Computed values

[transition-state theory on r²SCAN+rVV10] native copper oxide modeled as Cu2O(100) with 5.6 bridging OH nm⁻², reaction O-H* + HfCp(OMe)3 → O-Hf(C5H5)(OMe)2* + MeOH (HfCp(OMe)3 = (cyclopentadienyl)trimethoxohafnium), surface cell area 1.43 nm², p = 10 Pa (remark: this method missed its lab check on sticking probabilities): log10 of the net rate per site in s⁻¹, ignoring competing reactions (150 °C) = 4.1, log10 of the net rate per site in s⁻¹, ignoring competing reactions (250 °C) = 4.1, log10 of the net rate per site in s⁻¹, ignoring competing reactions (350 °C) = 4.0, log10 of the net rate per site in s⁻¹, ignoring competing reactions (450 °C) = 3.5
[transition-state theory on optB88-vdW//r²SCAN+rVV10] Si(100)-2×1:H, with a single H on every dimer atom, reaction Si-H* + HfI4 → Si-I* + HfHI3, surface cell area 1.18 nm², p = 10 Pa (remark: r2SCAN+rVV10 missed its lab check on sticking probabilities): log10 of the net rate per site in s⁻¹, ignoring competing reactions (150 °C) = -7.0, log10 of the net rate per site in s⁻¹, ignoring competing reactions (250 °C) = -5.9, log10 of the net rate per site in s⁻¹, ignoring competing reactions (350 °C) = -5.2, log10 of the net rate per site in s⁻¹, ignoring competing reactions (450 °C) = -4.7
[transition-state theory on rev-vdW-DF2//r²SCAN+rVV10] amorphous HfO2 film surface with an areal OH density of 6.7/nm², reaction O-H* + HfCpCl3 → O-HfCl3* + CpH (HfCpCl3 = trichloro(cyclopentadienyl)hafnium) at a full inhibitor layer of bis(dimethylamino)dimethylsilane (bound by SiMe2(NMe2)2 + H* → SiC4H12N* + C2H7N; 1.7 per nm²), less one molecule per cell,, surface cell area 1.19 nm², p = 10 Pa (remark: not checked against measurements; a higher saddle may lie on the way; an unconfirmed saddle; includes a rearrangement of the surface; one patch of a glass that a learned potential made; other bonds change too; with estimated vibrations): log10 of the net rate per site in s⁻¹, ignoring competing reactions (150 °C) = 2.7, log10 of the net rate per site in s⁻¹, ignoring competing reactions (250 °C) = 1.6, log10 of the net rate per site in s⁻¹, ignoring competing reactions (350 °C) = 0.9
[transition-state theory on optB88-vdW//r²SCAN+rVV10] dried amorphous SiO2, with strained, exposed Si and 1.4 free OH per nm², reaction O-H* + HfCl4 → O-HfCl3* + HCl at a full inhibitor layer of aniline (bound by aniline → C6H6N* + H*; 1.4 per nm²), 1.45 nm² cell, gas at 10 Pa (remark: not checked against measurements; one patch of a glass that a learned potential made; the slab has a lower form; with estimated vibrations): log10 of the net rate per site in s⁻¹, ignoring competing reactions (150 °C) = 4.2, log10 of the net rate per site in s⁻¹, ignoring competing reactions (250 °C) = 4.1, log10 of the net rate per site in s⁻¹, ignoring competing reactions (350 °C) = 3.8